Calculations on cadmium on the silicon site (Cd_Si) in zircon (ZrSiO4) with r2SCAN with HSE06 band edges (remark: such peaks were too low in GaN) yield an emission peak if radiative (electron capture at charge -1) of 3.66 eV.
Calculations on tin on the sulfur site (Sn_S) in stibnite antimony sulfide (space group Pnma) (on the 4c site with 3 Sb neighbours at a mean 2.75 Å) with r2SCAN+rVV10 with HSE06 band edges (remark: such peaks were too low in GaN) yield an emission peak if radiative (hole capture at charge +1) of 0.42 eV.
With r2SCAN with HSE06 band edges, we obtain for palladium on the gallium site (Pd_Ga) in CuAu-I GaAlAs2 (an ordered alloy) (remark: such peaks were too low in GaN) an emission peak if radiative (electron capture at charge 0) of 0.97 eV.
With r2SCAN+rVV10 with HSE06 band edges, we obtain for interstitial silicon (Si_i) in Al4 As1 Sb3 (space group P-43m) (an ordered alloy) (remark: a lower state may be missing; such peaks were too low in GaN) an emission peak if radiative (hole capture at charge 0) of 0.56 eV.